{"compound": "[GeOF2]²⁻(aq)", "system": "trigonal pyramid, spin singlet", "method": "B3LYP-D4/C-PCM with no outer waters", "vibrational zero-point energy [kJ/mol]": 12.4, "germanium coordination number (CN)": 3}
{"compound": "[Ag(C3H2O4)2]³⁻ trianion in the aqueous phase", "system": "linear, singlet, ligand bound by 2 carboxyl O; ligand, in any protonation state: malonate", "method": "B3LYP-D4/C-PCM with no outer waters", "vibrational zero-point energy [kJ/mol]": 277.0, "silver coordination number (CN)": 2}